Compound  Space group  Theory  Result
C₁₅H₁₃F₂NO₄  P1̄, #2  r2SCAN+rVV10  nitrogen electric field gradient (Vzz) -8.39 ×10²¹ V/m²; nitrogen electric field gradient (EFG) asymmetry parameter 0.04; N NQCC (absolute value) 4.15 MHz; highest N NQR frequency 3.15 MHz
Mg5Pd2Zn  Pbam  r2SCAN  zinc electric field gradient (Vzz) -1.39 ×10²¹ V/m²; zinc electric field gradient (EFG) asymmetry parameter 0.90; Zn NQCC (absolute value) 4.10 MHz; highest Zn NQR frequency 1.10 MHz